First-principles data

junction between Ga₀.₀₆₂₅In₀.₉₃₇₅As and InP₀.₁₈₇₅As₀.₈₁₂₅, pseudomorphic on GaAs₀.₁₂₅Sb₀.₈₇₅(001)
functional: HSE06 + SOC
conduction-band edge of InP0.1875As0.8125 above that of Ga0.0625In0.9375As: 0.086 eV
valence-band edge of Ga0.0625In0.9375As above that of InP0.1875As0.8125: 0.074 eV
computed energy gap of Ga0.0625In0.9375As: 0.318 eV
computed energy gap of InP0.1875As0.8125: 0.478 eV

KTa0.5Sb0.5O3/KTaO3 on AgNbO3(001)
functional: a dielectric-dependent hybrid + SOC
remark: this method failed a lab check: barrier for electrons
conduction-band edge of KTaO₃ above that of KTa₀.₅Sb₀.₅O₃: -1.165 eV

junction between In₀.₉₃₇₅Ga₀.₀₆₂₅P₀.₅Sb₀.₅ and Ga₀.₁₈₇₅Al₀.₈₁₂₅Sb, pseudomorphic on GaSb(001)
functional: HSE06 + SOC
conduction-band edge of Ga0.1875Al0.8125Sb above that of In0.9375Ga0.0625P0.5Sb0.5: 0.858 eV
valence-band edge of In0.9375Ga0.0625P0.5Sb0.5 above that of Ga0.1875Al0.8125Sb: -0.006 eV
computed energy gap of In₀.₉₃₇₅Ga₀.₀₆₂₅P₀.₅Sb₀.₅: 0.519 eV
computed energy gap of Ga0.1875Al0.8125Sb: 1.371 eV

junction between In₀.₃₁₂₅Al₀.₅₆₂₅Ga₀.₁₂₅N and Al₀.₈₁₂₅In₀.₁₈₇₅N, pseudomorphic on GaN(0001)
functional: HSE06 + SOC
conduction-band edge of Al0.8125In0.1875N above that of In0.3125Al0.5625Ga0.125N: 0.652 eV
computed energy gap of In₀.₃₁₂₅Al₀.₅₆₂₅Ga₀.₁₂₅N: 2.855 eV
computed energy gap of Al0.8125In0.1875N: 3.668 eV

junction between Si₀.₃₁₂₅Ge₀.₆₅₆₂₅Sn₀.₀₃₁₂₅ and Si, pseudomorphic on Si(001)
functional: HSE06 + SOC
conduction-band edge of Si above that of Si₀.₃₁₂₅Ge₀.₆₅₆₂₅Sn₀.₀₃₁₂₅: -0.229 eV
valence-band edge of Si₀.₃₁₂₅Ge₀.₆₅₆₂₅Sn₀.₀₃₁₂₅ above that of Si: 0.809 eV
computed energy gap of Si₀.₃₁₂₅Ge₀.₆₅₆₂₅Sn₀.₀₃₁₂₅: 0.542 eV
computed energy gap of Si: 1.123 eV

junction between Hg₀.₅₆₂₅Zn₀.₃₇₅Mg₀.₀₆₂₅S₀.₆₂₅Se₀.₁₂₅Te₀.₂₅ and Mg₀.₉₃₇₅Cd₀.₀₆₂₅Se, pseudomorphic on InP(001)
functional: HSE06 + SOC
conduction-band edge of Mg0.9375Cd0.0625Se above that of Hg0.5625Zn0.375Mg0.0625S0.625Se0.125Te0.25: 1.334 eV
valence-band edge of Hg0.5625Zn0.375Mg0.0625S0.625Se0.125Te0.25 above that of Mg0.9375Cd0.0625Se: 1.103 eV
computed energy gap of Hg₀.₅₆₂₅Zn₀.₃₇₅Mg₀.₀₆₂₅S₀.₆₂₅Se₀.₁₂₅Te₀.₂₅: 0.885 eV
computed energy gap of Mg0.9375Cd0.0625Se: 3.323 eV

junction between YLu₀.₇₅Ga₀.₂₅O₃ and KNb₀.₅Ta₀.₅O₃, pseudomorphic on SrTiO₃(001)
functional: a dielectric-dependent hybrid + SOC
remark: this method failed a lab check: barrier for electrons
conduction-band edge of KNb0.5Ta0.5O3 above that of YLu0.75Ga0.25O3: -3.052 eV

junction between KNb0.5Ta0.5O3 and Pb0.5Sr0.5TiO3, pseudomorphic on KNb0.5Ta0.5O3(001)
functional: a dielectric-dependent hybrid + SOC
remark: this method failed a lab check: barrier for electrons
conduction-band edge of Pb0.5Sr0.5TiO3 above that of KNb0.5Ta0.5O3: 0.278 eV

In0.75Ga0.25P/InAs on InP(110)
functional: HSE06 + SOC
conduction-band edge of InAs above that of In₀.₇₅Ga₀.₂₅P: -0.331 eV
valence-band edge of In₀.₇₅Ga₀.₂₅P above that of InAs: -0.556 eV
computed energy gap of In₀.₇₅Ga₀.₂₅P: 1.262 eV
computed energy gap of InAs: 0.375 eV

Ba0.5Sr0.5Hf0.5Sn0.5O3/Sr0.5Pb0.5SnO3 on Ba0.5Sr0.5Hf0.5Sn0.5O3(001)
functional: a dielectric-dependent hybrid + SOC
remark: this method failed a lab check: barrier for electrons
conduction-band edge of Sr₀.₅Pb₀.₅SnO₃ above that of Ba₀.₅Sr₀.₅Hf₀.₅Sn₀.₅O₃: -2.493 eV

PbTiO3/LaAl0.25Lu0.75O3 on KTaO3(001)
functional: a dielectric-dependent hybrid + SOC
remark: this method failed a lab check: barrier for electrons
conduction-band edge of LaAl₀.₂₅Lu₀.₇₅O₃ above that of PbTiO₃: 3.641 eV

junction between Ga₀.₅₆₂₅Al₀.₄₃₇₅Sb and In₀.₇₅Al₀.₂₅As₀.₆₈₇₅Sb₀.₃₁₂₅, pseudomorphic on GaSb(001)
functional: HSE06 + SOC
conduction-band edge of In0.75Al0.25As0.6875Sb0.3125 above that of Ga0.5625Al0.4375Sb: -0.828 eV
valence-band edge of Ga0.5625Al0.4375Sb above that of In0.75Al0.25As0.6875Sb0.3125: 0.243 eV
computed energy gap of Ga0.5625Al0.4375Sb: 1.120 eV
computed energy gap of In₀.₇₅Al₀.₂₅As₀.₆₈₇₅Sb₀.₃₁₂₅: 0.534 eV

junction between In₀.₆₈₇₅Al₀.₁₈₇₅Ga₀.₁₂₅As and InP, pseudomorphic on InP(001)
functional: HSE06 + SOC
conduction-band edge of InP above that of In₀.₆₈₇₅Al₀.₁₈₇₅Ga₀.₁₂₅As: 0.195 eV
valence-band edge of In₀.₆₈₇₅Al₀.₁₈₇₅Ga₀.₁₂₅As above that of InP: 0.395 eV
computed energy gap of In₀.₆₈₇₅Al₀.₁₈₇₅Ga₀.₁₂₅As: 0.794 eV
computed energy gap of InP: 1.384 eV

Hg0.25Zn0.75S0.0625Te0.9375/AlSb on InAs(110)
functional: HSE06 + SOC
remark: this method failed a lab check: barrier for electrons
conduction-band edge of AlSb above that of Hg₀.₂₅Zn₀.₇₅S₀.₀₆₂₅Te₀.₉₃₇₅: 0.383 eV

In0.125Ga0.875As0.25Sb0.75/GaSb on GaSb(001)
functional: HSE06 + SOC
conduction-band edge of GaSb above that of In₀.₁₂₅Ga₀.₈₇₅As₀.₂₅Sb₀.₇₅: 0.336 eV
valence-band edge of In₀.₁₂₅Ga₀.₈₇₅As₀.₂₅Sb₀.₇₅ above that of GaSb: -0.046 eV
computed energy gap of In₀.₁₂₅Ga₀.₈₇₅As₀.₂₅Sb₀.₇₅: 0.299 eV
computed energy gap of GaSb: 0.589 eV

junction between InP and In₀.₈₁₂₅Al₀.₁₈₇₅As₀.₂₅P₀.₇₅, pseudomorphic on InP(001)
functional: HSE06 + SOC
conduction-band edge of In₀.₈₁₂₅Al₀.₁₈₇₅As₀.₂₅P₀.₇₅ above that of InP: 0.130 eV
valence-band edge of InP above that of In₀.₈₁₂₅Al₀.₁₈₇₅As₀.₂₅P₀.₇₅: -0.050 eV
computed energy gap of InP: 1.384 eV
computed energy gap of In₀.₈₁₂₅Al₀.₁₈₇₅As₀.₂₅P₀.₇₅: 1.464 eV